DFT results

DFT (r2SCAN) predicts that intermetallic CaMg2Ag4 (space group #139) has an E_form of -0.23 eV/atom.

DFT (r2SCAN) predicts that BaIrIn5 (space group P4/mmm) has an E_form of -0.37 eV/atom.

DFT (r2SCAN) gives zirconium niobium boride (ZrNbB4) (space group #191) an E_form of -0.91 eV/atom.

DFT (r2SCAN) gives intermetallic HgCd (space group #191) an E_form of 0.03 eV/atom. As measured, HgCd (β) has a formation enthalpy of -8.7 kJ/mol (298 K, relative to liquid Hg).

DFT (r2SCAN) gives Ba8Ti3SiS16 (space group #6) an E_form of -2.07 eV/atom.

DFT (r2SCAN) predicts that intermetallic HfAuGa (space group #216) has an E_form of -0.58 eV/atom.

DFT (r2SCAN) predicts that KNbSiO5 (space group #8) has an E_form of -2.85 eV/atom.

DFT (r2SCAN) predicts that strontium bismuth telluride (SrBi2Te4) (space group #166) has an E_form of -0.74 eV/atom.